First-principles data

formula & symmetry & system & theory & remark & vacuum work function [eV] \\
\hline
B$_{8}$C$_{4}$Te$_{3}$Se & - & atomically thin sheet & PBEsol & doubtful & 2.99 \\
3R-niobium disulphide & - & atomically thin sheet, 1 layer & RPBE & - & 5.98 \\
CuSb$_{2}$GaSe$_{5}$ & P3m1 & atomically thin sheet, 2 layers & LDA & doubtful & 4.85 \\
Ni$_{2}$TlS$_{2}$(101) & I4/mmm & 7.1 Å film & LDA & - & 4.91 \\
NbMo(010) & Cmmm & 6.9 Å film & AM05 & - & 4.19 \\
WMo$_{3}$N$_{4}$(11-20) & P-6m2 & 4.3 Å film & PBE & - & 4.04 \\
LiZrTa & P63/mmc & (10-10) surface, 8.2 Å film & optB88-vdW & - & 3.14 \\
HfZr$_{2}$N$_{3}$(10-10) & P-3m1 & 8.3 Å film & optB88-vdW & - & 4.03 \\